DFT results

## BaSrZn2SiSn (P3m1)
r²SCAN results
remark: doubtful
electron-phonon resistivity at 300 K: 74.5 micro-ohm cm

## MgRu2Al3 (P4/mmm)
GGA-PBEsol results
electron-phonon resistivity at 300 K: 8.5 micro-ohm cm

## HfCdZn (P4/nmm), on the lattice of HfAgZn
r²SCAN results
electron-phonon resistivity at 300 K: 48.8 micro-ohm cm

## Hf2NbMo3 (R-3m)
r²SCAN results
electron-phonon resistivity at 300 K: 14.8 micro-ohm cm

## Ti6N (Cmmm)
r²SCAN results
electron-phonon resistivity at 300 K: 64.8 micro-ohm cm

## Hf3NbC2N2 (P-6m2)
r²SCAN results
electron-phonon resistivity at 300 K: 32.7 micro-ohm cm

## La2AuGe (Amm2), on the lattice of La2RhGe
GGA-PBEsol results
electron-phonon resistivity at 300 K: 75.9 micro-ohm cm

## TaRh4Al5 (P4/mmm)
r²SCAN results
electron-phonon resistivity at 300 K: 13.3 micro-ohm cm

## IrRu2 (I4/mmm), on the lattice of IrPt2
GGA-PBEsol results
electron-phonon resistivity at 300 K: 14.5 micro-ohm cm

## Zr2PdSb3 (P-4m2)
r²SCAN results
electron-phonon resistivity at 300 K: 39.5 micro-ohm cm

## Nb4MoC2N3 (P-6m2)
GGA-PBEsol results
electron-phonon resistivity at 300 K: 25.2 micro-ohm cm

## HfTaGa (Ima2)
GGA-PBEsol results
electron-phonon resistivity at 300 K: 36.0 micro-ohm cm